[harmonic transition-state theory on optB88-vdW//rev-vdW-DF2] reaction Ru(MeCp)* → Ru(cyclo[C(CH2)CHCHCHCH])* + H* on Ru(0001) (remark: the same calculation in rev-vdW-DF2 missed its lab check on barriers): log10(kf/s⁻¹) at 200 °C = 4.4, log10(kf/s⁻¹) at 300 °C = 5.8, log10(kf/s⁻¹) at 400 °C = 6.7, log10(k_rev/s⁻¹) at 300 °C, per site at unit coverages = 6.9
[harmonic transition-state theory on r²SCAN+rVV10//rev-vdW-DF2] W(CH2)(CH3)* → W(CH3)* + CH2* on W(110) (remark: the same calculation in rev-vdW-DF2 missed its lab check on barriers): log10(kf/s⁻¹) at 200 °C = 8.1, log10(kf/s⁻¹) at 300 °C = 9.3, log10(kf/s⁻¹) at 400 °C = 10.1, log10(k_rev/s⁻¹) at 300 °C, per site at unit coverages = 8.0